Calculated properties

Crystal  Symmetry  Case  Method  Remark  Result
monoclinic HfO2  P21/c  F on O's site, charge +1, at a 3-fold site of O, C1 symmetry, atom: the defect's F, with 3 Hf and 2 O as neighbours  r²SCAN  -  on-site IFC along the stiffest principal axis (rest of the lattice fixed) 15.4 eV/Å²; middle eigenvalue of the on-site force-constant matrix with all other atoms held fixed 8.63 eV/Å²; on-site force constant along the softest direction (all other atoms fixed) 3.07 eV/Å²
the gas-phase reaction Zr(MeCp)2Me(OMe) + NH3 → Zr(MeCp)Me(NH2)(OMe) + MeCpH  -  -  ωB97M-V//PBE0-D3(BJ)  not checked against measurements  reaction enthalpy ΔHr at T = 298 K 90.3 kJ mol⁻¹; Gibbs energy change on reaction at 298 K and 1 bar 72 kJ mol⁻¹; Gibbs energy change on reaction at 500 K and 1 bar 59 kJ mol⁻¹; Gibbs energy change on reaction at 700 K and 1 bar 45 kJ mol⁻¹
ScCl2 adsorbed on Al/Sc-terminated Al3Sc(111)  -  -  RPBE//rev-vdW-DF2  the same calculation in rev-vdW-DF2 missed its lab check  E_f [reference phases: Sc(s), HCl(g), H2(g)] -4.21 eV
amorphous indium-gallium oxide (1:1 In:Ga)  -  O atom (bonded to 1 In and 2 Ga at 1.87 to 2.29 Å), defect-free, quenched sample 3  LAK on r²SCAN geometries  such values missed their lab check; a learned potential made the glass  C_Q(¹⁷O) 5.05 MHz
diamond cubic Si  Fd-3m  Ta on Si's site, charge 0, spin 1/2, about D2d symmetry, nucleus: Ta with 4 Si at 2.51 Å, part of the defect and with the most spin  HSE  transition-metal guests' couplings missed their lab check; much of the isotropic part may be the PAW potential's error; the PAW potential made test molecules' isotropic parts too large; the orbital term is left out, and may be large; the isotropic part lacks core polarization; in a test radical the isotropic part was over 25% off the all-electron value  smallest-magnitude principal value of the ¹⁸¹Ta hyperfine coupling tensor -44.6 MHz; ¹⁸¹Ta hyperfine matrix eigenvalue with the middle absolute value -44.7 MHz; tantalum-181 principal hyperfine parameter of greatest magnitude -173 MHz
tetragonal (P42/nmc) ZrO2:Ga with Ga at a cation-site fraction of 6.25% and compensating V_O at an O-site fraction of 1.56%  -  clamped to the polar phase's (001) plane at -1% biaxial strain, in its own lowest orientation, one quasi-random Zr30Ga2O63 cell  GGA-PBEsol  not checked against measurements  theoretical Eg (counting any defect levels) 3.9 eV
reaction Al(C2H5)(EtCp)* → Al(EtCp)* + C2H5* on Al/Co-terminated CoAl(110)  -  -  optB88-vdW//rev-vdW-DF2  the same calculation in rev-vdW-DF2 missed its lab check; the program warned about an electronic state  reaction barrier measured from the adsorbed reactant 1.32 eV
the reaction N2O* → NO* + N* on Ru(0001) precovered with 1.3 PhEt per nm²  -  1.59 nm² cell, PhEt: ethylbenzene  harmonic transition-state theory on rev-vdW-DF2  this method missed its lab check on clean surfaces' barriers  log₁₀ of the forward rate constant kf (s⁻¹) at 200 °C 11.6; log₁₀ of the forward rate constant kf (s⁻¹) at 300 °C 11.9; log₁₀ of the forward rate constant kf (s⁻¹) at 400 °C 12.0; common logarithm of the rate constant of the back reaction in s⁻¹ per site, at 300 °C and unit coverages -6.2; log10 of the reactive sticking coefficient at 300 °C, neglecting site blocking by the layer 0.0
Mg_Zn at the 180° (21-30) domain wall in wurtzite ZnO  -  an IDB* with a kink every 2½ cells, whose step moves those kinks, charge 0, one defect per 89 Å² of wall  PBEsol on r²SCAN+rVV10 geometries  not checked against measurements  energy of attraction between the defect and the domain wall (negative if they repel) 0.013 eV; absolute energy difference between the two domains 0.001 eV
Σ29(520)[001] STGB in a bicrystal of fcc Al  -  -  RPBE  the same calculation in r2SCAN missed its lab check  GB energy 0.515 J m-2
Σ5 (001) twist grain boundary in CsCl-type NiAl  -  -  RPBE  not checked against measurements  work of separation (W_sep) 3.17 J m-2
wurtzite Al0.75Sc0.25N with Be on 6.25% of the cation sites and compensating vacancies on 2.08% of the N sites  -  stress-free, one quasi-random Al33Sc12Be3N47 cell  r²SCAN+rVV10  -  CN_eff(N) 3.7; mean bond length at N sites 1.910 Å
α-cristobalite SiO2(101) with 4.9 Q³ silanols/nm²  -  C atom (in a molecule with no bond to the surface; bonded to H, 2 C and Ru; C-C 1.41 to 1.42 Å, C-Ru 2.22 Å; one of 6 alike) of intact adsorbed (benzene)(1,3-cyclohexadiene)ruthenium, coverage 0.61 per nm²  PBEsol ΔSCF on r²SCAN+rVV10 geometries  its lab check passed, but had no case like this  BE(C 1s) relative to E_vac of the surface prior to adsorption (single-line experimental calibration) 290.43 eV
H2 on Si-terminated tetragonal WSi2(112)  -  -  r²SCAN+rVV10//rev-vdW-DF2  the same calculation in rev-vdW-DF2 missed its lab check on binding energies  harmonic ΔG_ads at 200 °C, 10 Pa 0.62 eV; harmonic ΔG_ads at 300 °C, 10 Pa 0.75 eV; harmonic ΔG_ads at 400 °C, 10 Pa 0.88 eV
gas-phase reaction MgBr2 + H2O → MgBr(OH) + HBr  -  -  ωB97M(2)//PBE0-D3(BJ)  not checked against measurements  reaction enthalpy ΔHr at T = 298 K 83.4 kJ mol⁻¹
amorphous Si3N4 with 4.3 NH2 and 4.3 NH per 100 Å² of surface  -  CF3C2H4SH adsorbed, 1.16 nm² cell  transition-state theory on HSE06-D3(BJ)//r²SCAN+rVV10  not checked against measurements; one patch of a glass that a learned potential made; the slab has a lower form  Arrhenius activation energy of molecular desorption at 250 °C 0.76 eV; common logarithm of k_des in s⁻¹ for the molecularly adsorbed species leaving intact at 150 °C 8.4; common logarithm of k_des in s⁻¹ for the molecularly adsorbed species leaving intact at 250 °C 10.2; common logarithm of k_des in s⁻¹ for the molecularly adsorbed species leaving intact at 350 °C 11.4; common logarithm of k_des in s⁻¹ for the molecularly adsorbed species leaving intact at 450 °C 12.2
SiH2I2 on an otherwise clean Co(0001) surface  -  coverage 1.19 per nm², reacted: split into SiH (on Co), H (on Co) and 2 × I (on Co), 1 Si-H and 2 I-Si bonds opened  r²SCAN+rVV10  this method missed its lab check; other products may be lower  ΔE_ads, reactive, from the gas phase (exothermic < 0) -4.36 eV
phosphosilicate glass with one P to eight Si (modelled as Si32P4O74)  -  reaction P-O + H2 → P-H + H-O of one molecule with one P-O bond, lowest found in a search over such bonds  PBE0-D3(BJ) on r²SCAN+rVV10 geometries  the same calculation in r2SCAN+rVV10 missed its lab check on reaction energies; the glass is a bond-switching model  reaction energy relative to the gas-phase molecule and the pristine glass (negative = exothermic) -0.23 eV
ZrCuGa  P63/mmc  -  LAK  not checked against measurements; the lattice has imaginary phonons at 295 K in one or more functionals  specific Sharvin conductance, (0001) plane 0.709 ×10¹⁵ S/m²; specific Sharvin conductance, (10-10) plane 0.624 ×10¹⁵ S/m²; specific Sharvin conductance, (11-20) plane 0.644 ×10¹⁵ S/m²; specific Sharvin conductance, (10-11) plane 0.696 ×10¹⁵ S/m²; orientation-averaged ballistic conductance per unit area 0.698 ×10¹⁵ S/m²
zinc-blende indium arsenide  -  Ta-on-In substitution, charge +2, no free-carrier scattering, 1e20 defects/cm³  PBEsol (partly with r²SCAN force constants) + T-matrix and Boltzmann transport  the same calculation in r2SCAN missed its lab check on dopants that give free carriers; the change in the bonds probably reaches beyond the atoms calculated; from a small supercell, whose images affect the defect strongly; the host's gap nearly or wholly closes in this functional  mean phonon-defect scattering rate τ⁻¹ at 0.5 THz from the mass perturbation VM alone 0.029 ns⁻¹; mean phonon-defect scattering rate τ⁻¹ at 1 THz from the mass perturbation VM alone 1.7 ns⁻¹; mean phonon-defect scattering rate τ⁻¹ at 1.5 THz from the mass perturbation VM alone 12 ns⁻¹; mean phonon-defect scattering rate τ⁻¹ at 2 THz from the mass perturbation VM alone 7.6 ns⁻¹
wet-etch step in which aqueous OH⁻ breaks the Ge-O bond of the SiGe oxide model GeF3-OSiH3  -  3 further explicit waters, etchant at 1 mol/L, associative path  ωB97M-V/SMD//B3LYP-D4  this method missed its lab check; rough, as its top isn't a saddle  activation free energy at 25 °C (largest rise from the reactants or any earlier minimum) 38.5 kJ mol⁻¹; log10 of the per-bond transition state theory rate in s⁻¹ at 25 °C in 1 M etchant 6.1
Y3Pt2Ga9  Immm  r2SCAN structure, axes a < b < c  r²SCAN + Boltzmann transport with a constant mean free path  this method missed its lab check; a component's sign depends on the scattering that is assumed; so anisotropic that a polycrystal's value can lie far from the mean  ordinary Hall coefficient R0 at 295 K in a weak field parallel to a (negative for electron-like carriers) 3.90 ×10⁻¹⁰ m³/C; low-field Hall coefficient R0 for H ∥ b at T = 295 K 1.56 ×10⁻¹⁰ m³/C; low-field ordinary Hall coefficient RH at 295 K for B ∥ c -0.896 ×10⁻¹⁰ m³/C; ordinary ⟨RH⟩ (295 K, B → 0, orientation average) 1.52 ×10⁻¹⁰ m³/C
reaction cyclo[CCHCHCHCH]* → CHCHCHCHC* on Al/Ir-terminated IrAl(110)  -  -  rev-vdW-DF2  not checked against measurements  reaction energy for separately adsorbed reactants and products 0.24 eV
the gas-phase reaction [SiF2]2 → 2 SiF2  -  -  CCSD(T)//PBE0-D3(BJ)  not checked against measurements  dissociation enthalpy ΔH at 298 K 9.8 kJ mol⁻¹